Task: estimate the r2SCAN+rVV10 result for Ni(111) on Li2O(110) (antifluorite structure).
Answer: separation between the metal and substrate slabs 2.13 Å

Q: What does r2SCAN+rVV10 with HSE06 band edges give for P-4m2 HgCdTe2(100) [zincblende (110)] on Fd-3m Si(110)?
A: The valence-band offset (HgCdTe2 minus Si) is -0.154 eV and the conduction-band offset (HgCdTe2 minus Si) is -0.838 eV.

Task: estimate the r2SCAN+rVV10 result for a hexagonal NbN(10-10)/cubic GeTe(100) junction (remark: this method failed a lab check: work of separation).
Answer: work per unit area to separate the interface into two free surfaces 1.03 J/m2

Q: What does r2SCAN+rVV10 give for Pnma GeS(001) on Pca21 HfO2(100)?
A: The work per unit area to separate the interface into two free surfaces is 0.439 J/m2, the closest atomic contact across the interface is 2.75 Å and the interfacial dipole energy is -0.781 eV.

Task: estimate the r2SCAN+rVV10 result for a ZrSi2(010)/Ca3SiO(100) junction.
Answer: closest atomic contact across the interface 2.91 Å and interfacial dipole energy 3.16 eV

Q: What does DFT (r2SCAN) give for the Pt3Ag/amorphous SiO2 interface (remark: a learned potential made the glass)?
A: The effective work function is 4.42 eV, the vacuum work function of the separated metal slab is 4.37 eV and the work of separation W_sep without relaxation is 0.362 J/m2.

Task: estimate the r2SCAN+rVV10 result for P21/m MoTe2(001) on P4/nmm LaOBr(001) (remark: this method failed a lab check: work of separation).
Answer: work per unit area to separate the interface into two free surfaces 0.212 J/m2

Task: estimate the HSE06 with spin–orbit coupling result for a CdSe/Cd0.3125Mg0.6875S0.9375Se0.0625 heterostructure grown on Zn0.375Cd0.625Se(001).
Answer: conduction-band offset (Cd0.3125Mg0.6875S0.9375Se0.0625 minus CdSe) 0.989 eV, valence-band offset (CdSe minus Cd0.3125Mg0.6875S0.9375Se0.0625) 0.934 eV, computed E_g(CdSe) 1.33 eV and computed E_g(Cd0.3125Mg0.6875S0.9375Se0.0625) 3.25 eV

Task: estimate the r2SCAN+rVV10 with HSE06 band edges result for Mo3Ga(100)/Ba2OTe(001), fit 2 (remark: this method failed a lab check: a barrier's change between two metals on one substrate).
Answer: Schottky barrier height for electrons 0.0899 eV and Schottky barrier height for holes 2.33 eV

Task: estimate the r2SCAN+rVV10 result for a Hf(10-11)/Sr2Ta2O7(010) junction.
Answer: closest atomic contact across the interface 2.02 Å and interfacial dipole energy 1.08 eV

Task: estimate the r2SCAN+rVV10 with HSE06 band edges result for the NdPdBi(110)/Si(100) heterojunction, fit 3 (remark: 4f levels left out).
Answer: valence-band offset (NdPdBi minus Si) 0.612 eV and conduction-band offset (NdPdBi minus Si) -0.290 eV

Task: estimate the r2SCAN with HSE06 band edges result for Y3Si5 on top of GaP(001) (remark: this method failed a lab check: a barrier's change between two contacts on one III–V crystal; this method failed a lab check: a barrier's change between two nitrides or other such compounds on Si or Ge).
Answer: Schottky barrier height for electrons 1.05 eV and Schottky barrier height for holes 1.19 eV

Task: estimate the r2SCAN with HSE06 band edges result for NbPt on amorphous ZrO2 (remark: a learned potential made the glass; doubtful).
Answer: Schottky barrier height for holes 3.77 eV

Q: What does r2SCAN+rVV10 give for a stack of two CaHI monolayers?
A: The energy per unit area required to separate the layers is 0.237 J/m2, the interfacial shear stiffness is 15.8 GPa/nm and the spacing between the closest atomic planes of the two layers is 3.22 Å.

Q: What does r2SCAN+rVV10 with HSE06 band edges give for the PtTe2/1L Bi2Te3 junction (remark: this method failed a lab check: a barrier's change between two contacts, against spectra)?
A: The Schottky barrier height for holes is 1.21 eV.

Q: What does r2SCAN+rVV10 give for a TlErS2(0001)/Pb3O4(110) junction?
A: The work per unit area to separate the interface into two free surfaces is 0.228 J/m2, the closest atomic contact across the interface is 2.95 Å and the interfacial dipole energy is 0.0863 eV.